Calculated properties

1. the reaction CCHCH2CHCCHCH2CO* → CCHCH2CHCCCH2CO* + H* on Ir(111): rev-vdW-DF2 d(C–H) at the transition state for the bond being cleaved 1.42 Å, rigid-slab imaginary frequency at the first-order saddle point, given as a positive number 648 cm-1, q_Bader(ads) at the TS -0.72 e, ZPE correction to the forward barrier -0.15 eV